DFT results

We ran DFT (LDA) on CaBi2O4 (C2/m) (remark: doubtful: it includes the strain energy of another functional's geometry) and found that its formation energy is -2.02 eV atom⁻¹.

We ran PET-OMat-S (machine-learned potential) on monoclinic Ag2 Cd1 Ge1 Se3 Te1 (Cm) (ε_biax = +1.6% in the (010) plane) (remark: without LO-TO splitting) and found that its highest optical phonon frequency at Γ is 237 cm^-1.

We ran vdW-DF-cx on BN (P-6m2) (remark: doubtful: it includes the strain energy of another functional's geometry) and found that its energy relative to the P63/mmc phase is -0.67 meV per atom.

When orthorhombic intermetallic HfVW₂ (Cmmm) is calculated with r2SCAN+rVV10, the DOS within ~0.2 eV of E_F is 0.889 states/eV per atom and the average Fermi velocity is 4.406 10⁵ m/s.